Simulation summary

orthorhombic GaMn4Sr2Si3 [Amm2] | PBEsol | net magnetization: 0.80 μB per atom
half-Heusler BiNiNd | HSE06 | net magnetization: 1.06 μB per atom
cubic U3Sb4 [I-43d] | PBEsol+SOC | net magnetization: 0.74 μB per atom; vs experiment: saturation moment per atom 0.686 μB (Th3P4 type)
tetragonal Ni4Co [I4/m] | LDA | net magnetization: 0.80 μB per atom
orthorhombic Co [Cmcm], spins ferromagnetic | HSE06 | net magnetization: 1.95 μB per atom; vs experiment: Co (P63/mmc): saturation moment per atom 1.72 μB (extrapolated to 0 K)
rhombohedral ZrMnY2S6 [R3] | PBEsol | net magnetization: 0.50 μB per atom
cubic InPtMnTi [F-43m] | TASK (remark: doubtful) | net magnetization: 0.74 μB per atom
trigonal RuFeSrO6 [P312] | MGGAC | net magnetization: 0.66 μB per atom
tetragonal PdNi2Co [P4/mmm] | PBEsol+SOC | net magnetization: 0.82 μB per atom
tetragonal GaFe4Sc5 [P4/mmm] | r2SCAN | net magnetization: 0.60 μB per atom
CrZnO2 [R-3m], on the lattice of MoZnO2 | LDA | net magnetization: 0.59 μB per atom
orthorhombic Fe5B2 [Cmmm] | mBEEF | net magnetization: 1.64 μB per atom